* Mg2CoO4 in P4122: r2SCAN+U energy of formation -2.02 eV/atom
* BaMn3S4 in No. 152: r²SCAN energy of formation -1.44 eV/atom
* NaAlTe2 in No. 26: r²SCAN energy of formation -0.80 eV/atom
* V2O5 in No. 12: r2SCAN+rVV10 energy of formation -2.49 eV/atom; vs experiment: V2O5 (Pmmn): formation enthalpy -373 kcal/mol (298 K)
* Fe2S3 in Cc: r²SCAN energy of formation -0.47 eV/atom
* Bi2CrSbS6 in R-3m: r2SCAN+rVV10 energy of formation -0.34 eV/atom
* LaGa3O6 in Pna21: r2SCAN+rVV10 energy of formation -2.50 eV/atom
* Li2(B2H7)(BH4) in Cmmm: r²SCAN energy of formation -0.27 eV/atom
* Sr3Cu2Se4 in No. 2, no spin: r²SCAN energy of formation -1.54 eV/atom
* RuGaSb2 in No. 64, no spin: r2SCAN+rVV10 energy of formation -0.11 eV/atom
* MnNbMo6S16 in No. 187: r²SCAN energy of formation -0.91 eV/atom
* AgTiNbO5 in No. 2: r²SCAN energy of formation -2.52 eV/atom
* In in R-3m: r²SCAN energy of formation 0.00 eV/atom
* Ca2Ag2SiO5 in No. 5, no spin: r²SCAN energy of formation -2.34 eV/atom
* ZrAu2Al2 in No. 12: r²SCAN energy of formation -0.60 eV/atom
* Zr3CoZn in No. 65: r²SCAN energy of formation -0.21 eV/atom
* B5C2 in No. 15: r²SCAN energy of formation -0.06 eV/atom
* PrZn3WN5 in No. 4: r²SCAN energy of formation -0.53 eV/atom
* YSe2F in No. 4: r2SCAN+rVV10 energy of formation -2.38 eV/atom
* SrLa2SnTe2 in P-3m1: r²SCAN energy of formation -1.62 eV/atom
* Re2MnB2 in No. 164: r²SCAN energy of formation -0.17 eV/atom
* Zn3MoO6 in No. 3: r²SCAN energy of formation -1.80 eV/atom
* Cs2As3 in No. 69: SCAN energy of formation -0.57 eV/atom
* VMoS4F in P1: r2SCAN+rVV10 energy of formation -1.30 eV/atom
* Cr2Ga3Si in P4mm: r²SCAN energy of formation -0.07 eV/atom
* Ca4C3 in Pc: r²SCAN energy of formation -0.18 eV/atom
* Mn2O3 in No. 205: r2SCAN+U energy of formation -2.01 eV/atom; vs experiment: Mn2O3 (bixbyite, Ia-3): formation enthalpy -959 kJ/mol (298 K)
* CsRb3Au4 in No. 25: r²SCAN energy of formation -0.34 eV/atom
* Ca2Cu3Mn3Ti2Tc6O24 in No. 3: r2SCAN+U energy of formation -2.06 eV/atom
* Cd4As2IF in No. 121: r2SCAN+rVV10 energy of formation -0.59 eV/atom
* Ca3RhBi3 in Pmn21: r²SCAN energy of formation -0.79 eV/atom
* Nb3VN4 in No. 194: r²SCAN energy of formation -1.30 eV/atom